First-principles data

[DFT-PBEsol] orthorhombic SrSnZnSb2 (space group Cmc2_1, orthorhombic), at the lattice parameters of BaSnZnSb2: average DOS within approximately ±0.2 eV of the Fermi level = 0.146 states/eV per atom
[DFT-PBEsol] Ag2LaZn3 (space group P6/mmm): basal-plane ρλ = 13.22 10⁻¹⁶ Ω m², product of resistivity and electron mean free path along the c direction = 12.68 10⁻¹⁶ Ω m², Poisson's ratio (Hill) = 0.301, polycrystalline longitudinal sound velocity = 4.204 km s⁻¹, shear sound speed (polycrystalline) = 2.244 km s⁻¹, ΘD (elastic) = 281.6 K